DFT results

DFT (LDA) predicts that Ge2Sb2Se2S3 (Cm) (remark: doubtful: the cell and its end members may not have kept one structure) has a mixing energy relative to Ge₂Sb₂Se₅ and Ge₂Sb₂S₅ in the Cm structure of 4.960 meV/atom.